## CrVO4-type VInO$_{4}$
hybrid DFT (HSE06) results
calculated least direct gap: 4.70 eV

## corundum-type In$_{2}$O$_{3}$ [R$\bar{3}$c]
r2SCANh results
calculated least direct gap: 2.68 eV
calculated band gap with spin-orbit coupling: 2.68 eV
density: 7.31 g/cm³
energy above competing phases: 21 meV/atom
expt.: band gap 3.0 eV (corundum type, approximate), density 7.31 g/cm³ (rhombohedral); In2O3 (Ia-3): band gap 2.61 eV

## orthorhombic V$_{2}$CdO$_{6}$ [Pbcn]
hybrid DFT (HSE06) results
calculated least direct gap: 3.74 eV

## Sr2Mg2Sb3 [C2/m]
hybrid DFT (HSE06) results
calculated least direct gap: 0.88 eV